Calculated properties

[G0W0@r²SCAN (with r²SCAN's spin-orbit coupling added)] Tl2Hg3Se4 [C2/c]: calculated direct bandgap E_g,dir (G0W0 with SOC) = 2.00 eV, lowest direct bandgap relative to the fundamental bandgap (one-shot GW with spin-orbit interaction) = 0.08 eV
[DFT (r2SCAN)] Cu₂ZnSnTe₃Se [P1]: crystallographic density D_x = 5.90 g/cc, decomposition energy (negative if stable) = 36 meV per atom, cohesion energy = 3.04 eV atom⁻¹
[DFT (r2SCAN)] CuNb₄Te₂Se₆ [P6₃mc]: rigidity modulus = 25 GPa, E = 63 GPa
[hybrid DFT (HSE06)] Zr₇Mo₁₆SiO₆₄ [C2/m]: calculated E_g (with SOC) = 4.30 eV
[r²SCAN+rVV10] TlPdF6 [P-1]: crystallographic density D_x = 6.47 g/cc, decomposition energy (negative if stable) = 58 meV per atom, cohesion energy = 3.24 eV atom⁻¹
[DFT (r2SCAN)] Ti15IrSi16 [Cm]: cell volume per atom = 14.7 A^3/atom
[hybrid DFT (HSE06)] K₂S [P6₃/mmc]: calculated bandgap energy = 3.24 eV
[DFT (r2SCAN)] LaRhO3 [Pnma]: r2SCAN high-frequency relative permittivity = 9.73
[DFT (r2SCAN)] calcite-type NiCO₃: rigidity modulus = 78 GPa, E = 200 GPa
[r²SCAN+rVV10] BeGeSb2 [I-42d]: Wulff shape elongation = 1.01, flatness of the equilibrium crystal habit = 1, average surface energy γ_avg of the Wulff particle = 0.88 J/m^2, E_f of a 5 nm nanoparticle = 0.185 eV atom⁻¹, Wadell sphericity of the Wulff polyhedron = 0.97
[r²SCAN+rVV10] Ag₂HgSnTe₄ [I-42m]: heat of formation = -0.14 eV atom⁻¹
[DFT-PBEsol] V3S4 [P63/m], face: (0 0 1): area fraction of {001} facets in the Wulff shape = 0.0 %